Calculated properties

When a surface Hf atom (bonded to 6 O, and to S of the adsorbate; 1.8 Å below the adsorbate-free surface's top heavy atom) beside intact adsorbed EtSH on OH-terminated m-HfO2(-111) (terminal OH: 2.3 nm⁻², bridging OH: 2.3 nm⁻²) (at a coverage of 0.76/nm²) is calculated with r2SCAN ΔSCF on r2SCAN+rVV10 geometries (remark: its lab check passed, but had no case like this; less sure for a transition metal in a compound), the ΔBE(Hf 4f7/2) vs. the substrate peak is 0.10 eV, the initial-state part of BE(Hf 4f7/2) − BE(substrate Hf 4f7/2) is 0.11 eV and the final-state contribution to the Hf 4f7/2 core-level shift relative to the substrate peak is -0.01 eV.